Computed values

compound & symmetry & system & functional & remark & result \\
\hline
Sc$_2$AsPO$_6$ & #160 & - & GGA-PBEsol & without LO-TO splitting & top optical phonon 830 cm⁻¹ \\
SnCoGe & #216 & - & HSE & - & calculated band gap 0.00 eV \\
TiMoSi3C5 & P3m1 & +2% biaxial strain in the (0001) plane, other dimensions held & r²SCAN & - & density of states within about 0.2 eV of the Fermi level 0.305 states/eV per atom; energy relative to the unstrained cell 13.96 meV/atom; mean in-plane stress, positive in tension 9.414 GPa \\
Mo$_6$PtAg & #200 & - & PET-OMAD-S (machine-learned potential) & - & energy of formation 0.12 eV per atom \\